First-principles data

Compound, System, Theory, Shortest bond length between an H atom of the adsorbate and an Ru atom of the surface [Å], Maximum change in C–H bond length upon adsorption [Å]
CH4 adsorbed on bare Ru(0001), "coverage 0.99 per nm², intact", r2SCAN+rVV10, 2.31, 0.016